Calculated properties

Calculations on tetragonal (P4mm) BaTiO$_3$(001) sandwiched between short-circuited Pt(001) electrodes (N = 25 cation planes, BaO-terminated, fcc Pt with the film's in-plane lattice constant, sharp-interface single-domain model, plane 1 at the interface the polarization vector points away from) with r²SCAN+rVV10 (remark: not checked against measurements) yield an out-of-plane polar displacement of cations relative to anions in cation layer 13 of 0.14 angstrom, an out-of-plane polar displacement of cations relative to anions in cation layer 14 of 0.16 angstrom, an out-of-plane polar displacement of cations relative to anions in cation layer 15 of 0.14 angstrom, an out-of-plane polar displacement of cations relative to anions in cation layer 16 of 0.15 angstrom, an out-of-plane polar displacement of cations relative to anions in cation layer 17 of 0.14 angstrom and an out-of-plane polar displacement of cations relative to anions in cation layer 18 of 0.15 angstrom.